Calculated properties

| crystal | symmetry | theory | remark | formation energy [eV atom⁻¹] |
|---|---|---|---|---|
| LuNiP | F-43m, no. 216 | DFT-LDA | doubtful: it includes the strain energy of another functional's geometry | -1.0 |
| Mg₂TiSiO₆ | Cm, no. 8 | RPBE | doubtful: it includes the strain energy of another functional's geometry | -2.5 |
| Ge₂COS | Cc, no. 9 | LAK | doubtful: it includes the strain energy of another functional's geometry | -0.2 |
| ordered Ge₀.₅Sn₂.₅N₄ | Pm, no. 6 | PET-OMat-S (machine-learned potential) | - | 0.2 |